Calculations on the (001) surface of Nb2PS10 [P21212] (ending in S over 2 S) with r²SCAN+rVV10 yield a work of cleavage of 14.8 meV/Å² and an azimuthally averaged tensile surface stress of 0.1 N/m. With r2SCAN, we obtain for Sr₃Ga₂P₄(110) [C2/c, #15] (terminated by GaP over Sr, from the bulk band edges) an ionisation energy of 3.73 eV. With HSE06, we obtain for Sb on Se's site in GeAsSe [Pnna] a FWHM at room temperature of the luminescence from hole capture by a centre of charge -1 of 0.21 eV. With r2SCAN, we obtain for LiEr₃Hg₂ [Cmmm, #65] a shortest Er–Hg bond length of 3.03 Å and a shortest Li–Er bond length of 3.13 Å. Calculations on NiGe(10-10) [P6₃/mmc, #194] (terminated by Ge over 2 Ni) with r2SCAN yield a vertical relaxation of surface germanium (negative towards the centre of the slab) of -0.24 Å. With r2SCAN, we obtain for Er₅Au₂Sb(110) [I4/mcm, #140] (terminated by a half-occupied layer of Er over Er₂Sb₂ and, on the other side, terminated by a half-occupied layer of Er over Au) an average surface energy of 1.26 J/m² and an average isotropic surface stress (positive = tensile) of 0.9 N/m. With r2SCAN, we obtain for C14 ZrAl₂(10-11) (terminated by 2 Al over Al) an E_vac − E_F of 4.43 eV. With r2SCAN, we obtain for a P–vacancy defect pair (P_Si–V_Si) in zinc-blende SiC (remark: P_Si–v_Si(+1) can rearrange into a lower defect; P_Si–v_Si can rearrange into a lower defect; v_Si can rearrange into a lower defect) a binding energy of the complex (P_Si• + V_Si× ⇌ (P_Si-V_Si)•, isolated defects minus complex) of 0.07 eV.